- cyclo[C(CHCH)CHCHCHCHCH](ads) + O(ads) → cyclo[C(CHCH)CCHCHCHCH](ads) + OH(ads) on Mo(321): rev-vdW-DF2 (remark: this method missed its lab check; the barrier may be too low, as DFT didn't follow the whole path; a lower minimum lies just before the saddle) energy barrier measured from the isolated adsorbed reactants 1.40 eV
- TiN (100), bare, reaction [C6H13S]* + MoO2Cl2 → Cl* + [C6H13S]MoO2Cl at a full inhibitor layer of hexanethiol (bound by HexSH → C6H13S* + ½ H2; 5.6 per nm²), surface cell area 1.78 nm², p = 10 Pa: transition-state theory on optB88-vdW//r2SCAN+rVV10 (remark: not checked against measurements; from a constrained structure, not a true saddle; its electronic state is in doubt; other bonds change too; the top may be a constrained point on the way into the layer; with estimated vibrations) log10 of the net rate per site in s⁻¹ at 250 °C, ignoring competing reactions -17.6, log10 of the net rate per site in s⁻¹ at 400 °C, ignoring competing reactions -14.1, log10 of the net rate per site in s⁻¹ at 550 °C, ignoring competing reactions -11.9
- reaction CF3C(O)2CHC(CF3)O* → hfac* + O* on Rh(111), hfac: hexafluoroacetylacetonate: rev-vdW-DF2 (remark: not checked against measurements) surface reaction energy ΔE, each adsorbate in its own cell -0.81 eV
- Al (Fm-3m), in shear on (110) along [001], other stresses relaxed: r2SCAN meta-GGA (remark: past the first instability in r2SCAN) minimum phonon frequency over q-points commensurate with a small supercell at a shear strain of 21% (excluding acoustic modes at Γ, imaginary given as negative) -1.37 THz, minimum phonon frequency over q-points commensurate with a small supercell at a shear strain of 24.5% (excluding acoustic modes at Γ, imaginary given as negative) -2.99 THz, minimum phonon frequency over q-points commensurate with a small supercell at a shear strain of 28% (excluding acoustic modes at Γ, imaginary given as negative) -3.88 THz
- Ru(0001) fully covered with fcc-site H, Al atom (in C4H10AlO; bonded to O and C, and to 2 Ru of the surface) of reacted AlMe2(OiPr) (split into C4H10AlO (on Ru) and CH4 (with H from the slab, with no bond to the surface)), surface coverage 0.99 nm⁻²: r2SCAN ΔSCF on r2SCAN+rVV10 geometries (remark: its lab check passed, but had no case like this; its calibration, in a metal, may not carry over; other products may be lower) Al 2p3/2 core-level binding energy (CLBE, Fermi-level reference, aligned to one measured peak) 72.51 eV
- the Zr adatom on Zr-terminated CuAl2-type Zr2Si(110), ideal cut, lowest-energy termination: RPBE (remark: not checked against measurements; this ideal face wouldn't be stable in equilibrium) effective formation energy for the stoichiometric composition of the bulk at 300 °C, relative to that bulk 1.08 eV
- 4H-silicon carbide (P6₃mc), Re-on-Si substitution, lattice site of multiplicity 2 and Wyckoff letter b, bonded to 4 C, bond lengths averaging 1.89 Å: r2SCAN with HSE06 band edges ZPL energy for hole capture by the 0 charge state 2.08 eV, reorganisation energy λ for hole capture by a centre of charge 0 0.25 eV, average vibrational quantum for hole capture by a center of charge 0 83 meV, lower-bound estimate of the Huang–Rhys parameter S for hole trapping in charge state 0 3.0, classical barrier for nonradiative hole capture in charge state 0 3.32 eV, emission bandwidth at 300 K for hole capture by a center of charge 0 0.35 eV
- lutetium ruthenium germanide Lu₃Ru₂Ge₃ (Cmcm), r2SCAN-relaxed structure, a < b < c: PBEsol + Boltzmann transport with a constant relaxation time (remark: the same calculation in r2SCAN missed its lab check on Hall coefficients for a constant mean free path; so anisotropic that a polycrystal's value can lie far from the mean) 295 K ordinary Hall coeff. (low field, B along a, − for electrons, + for holes) 11.5 ×10⁻¹⁰ m³/C, ordinary RH (B ∥ b, B → 0, 295 K) 10.7 ×10⁻¹⁰ m³/C, ordinary weak-field Hall coefficient at 295 K with the field along the c axis (negative for electron-like carriers) 8.81 ×10⁻¹⁰ m³/C, direction-averaged ordinary low-field Hall coefficient RH at 295 K (negative for electrons) 10.3 ×10⁻¹⁰ m³/C
- SiF₃I surface species on an MoSi₂(112) slab (tetragonal, Si-terminated): detailed balance with unit sticking on rev-vdW-DF2 (remark: this method missed its lab check on binding energies) log10 of the rate constant for desorption in s⁻¹ at 200 °C 12.8, log10 of the rate constant for desorption in s⁻¹ at 300 °C 13.3, log10 of the rate constant for desorption in s⁻¹ at 400 °C 13.6
- gas-phase dissociative electron attachment e⁻ + V(NMe2)2 → V(NMe2) + NMe2⁻: B2GP-PLYP-D3(BJ)//ωB97X-D3(BJ) (remark: not checked against measurements) thermochemical threshold Eth(0 K) 2.81 eV
- amorphous InGaO_x (In/Ga = 1/2), In atom (neighbours O at 2.06, 2.10, 2.11, 2.17 and 2.30 Å; nearest metal Ga at 2.92 Å; 4.73 Å from the defect) at an O vacancy (charge +1; the missing O was bonded to 2 In and 1 Ga; nearest metals Ga at 1.9 Å, In at 2.1 Å, In at 2.4 Å, Ga at 3.0 Å and Ga at 3.4 Å): r2SCAN meta-GGA (remark: a learned potential made the glass; this form is never the stable one in HSE06) atomic s spin population ρs in the PAW sphere 0.004 electrons, p-electron spin moment of the atom within its PAW sphere 0.003 electrons, nd↑ − nd↓ in the atom's PAW sphere 0.001 electrons
- tetragonal PbTiO₃(001) thin film (space group P4mm) with platinum (001) top and bottom electrodes shorted together, film: 17 cation layers, termination: PbO, biaxial strain: -3%, electrodes: Pt (fcc) strained to the film, model: abrupt single-domain: r2SCAN+rVV10 (remark: not checked against measurements) normalized out-of-plane polarization P/P_bulk in the middle of the film 96 %
- the coincidence interface of Mo(110) with bcc Ta(110), matched at 9:8 surface cells, rotated by 19.5°, Ta strained by 1.1% and 1.1%: r2SCAN meta-GGA (remark: an idealized interface; a lower structure may exist; an atom of the conductor has entered the other material) lowest formation energy of an interfacial Mo vacancy (against bulk Mo) 1.02 eV
- In-Ga-Zn oxide (amorphous, 1:4:1 metal atomic ratio), Ga atom (bonded to 4 O at 1.84 to 1.89 Å) (the higher in coupling of 2 such), non-defective cell, melt-quench realization 2: LAK on r2SCAN geometries (remark: such values missed their lab check; a learned potential made the glass) ⁷¹Ga quadrupole coupling C_Q (eQV_zz/h) -15.1 MHz
- tantalum hemicarbide (Ta₂C) (P3̄m1), Ni-on-Ta substitution, rich conditions defined by equilibrium with the elemental solids or by vacancy formation energies falling to zero, other intermetallic or compound phases disregarded: PBEsol on r2SCAN geometries (remark: not checked against measurements) Ni impurity formation energy in the Ta-rich limit, referenced to bulk Ni 2.77 eV, Ni impurity formation energy in the C-rich limit, referenced to bulk Ni 1.77 eV
- In-Ga-Zn oxide (amorphous, 4:1:1 metal atomic ratio), O atom (bonded to 3 In and 1 Zn at 2.02 to 2.25 Å), non-defective cell, melt-quench realization 4: LAK on r2SCAN geometries (remark: such values missed their lab check; a learned potential made the glass) NQCC C_Q for ¹⁷O 1.44 MHz
- hydroxylated (001) surface of monoclinic ZrO₂, bearing 7.5 bridging OH groups per square nanometre, reaction O-H* + Zr(NMe2)4 → O-Zr(NMe2)3* + HNMe2 (first ligand exchange), periodic surface cell, 1.07 nm²: rev-vdW-DF2//r2SCAN+rVV10 (remark: not checked against measurements; includes a rearrangement after desorption; other bonds change too) energy needed to release the adsorbed product into the gas phase 0.09 eV
- β-silicon nitride, Os-on-Si substitution, M_tot = 0 μ_B at q = -2, M_tot = 1 μ_B at q = -3: HSE06 hybrid DFT (remark: one charge is never the lowest (negative U); the spin is unsure) trap level Et − Ev (−3/−2) 4.10 eV, trap depth Ec − Et (−3/−2) 1.67 eV
- gas-phase dissociative electron attachment e⁻ + AsH2Me → AsH2 + CH3⁻: CCSD(T)//ωB97X-D3(BJ) (remark: not checked against measurements) thermochemical threshold Eth(0 K) 2.56 eV
- V-Rh compound VRh₃ (Pm3̄m), r²SCAN geometry: LAK average carrier speed at the Fermi level 6.11 ×10⁵ m/s
- wurtzite aluminum nitride, Pt-on-Al substitution, q = -3, Pt displaced from the lattice site after relaxation: r2SCAN meta-GGA Pt displacement from the ideal lattice site 0.57 Å
- an isolated pair of neutral Sc and I atoms, lowest electronic state found, positive if the I end is positive: scalar-relativistic r2SCAN electric dipole moment μ(r = 1.2 Å) 0.21 D, electric dipole moment μ(r = 1.3 Å) -0.14 D, electric dipole moment μ(r = 1.4 Å) -0.60 D, electric dipole moment μ(r = 1.5 Å) -1.80 D, electric dipole moment μ(r = 1.6 Å) -2.67 D, electric dipole moment μ(r = 1.8 Å) -1.96 D
- a-Ta₂O₅ (4.7 OH/nm²), reaction Hf(NEtMe)4 → Hf(NEtMe)3* + NEtMe* (Hf(NEtMe)4 = tetrakis(ethylmethylamido)hafnium), simulation cell cross-section 1.27 nm²: r2SCAN+rVV10 (remark: this method missed its lab check on barriers; crowded by its periodic images; one patch of a glass that a learned potential made; other bonds change too; the slab has a lower form) activation barrier relative to the adsorbed state 0.66 eV
- amorphous SiO2 with 4.1 OH per nm², etch step (*O)2SiF2 + HF(g) + H2O(g) → (*O)SiF3 + *OH + H2O(g) (HF breaking the Si-O back bond, with H2O as the proton's relay), at a site where one Si atom starts bonded to F at 1.58, F at 1.58, O at 1.59, O at 1.61 Å, 1.45 nm² cell: transition-state theory on ωB97M-V//r2SCAN+rVV10 with a CCSD(T) cluster correction (remark: r2SCAN+rVV10 missed its lab check on barriers; one patch of a glass that a learned potential made; one site of one small amorphous model; the products lie above the transition state; the reference surface relaxed to a lower form; the surface is metastable, as it has a lower form) common logarithm of the elementary-step rate constant in s⁻¹ at 25 °C, referenced to the adsorbed state -1.9, common logarithm of the elementary-step rate constant in s⁻¹ at 250 °C, referenced to the adsorbed state 3.7, common logarithm of the elementary-step rate constant in s⁻¹ at 600 °C, referenced to the adsorbed state 6.6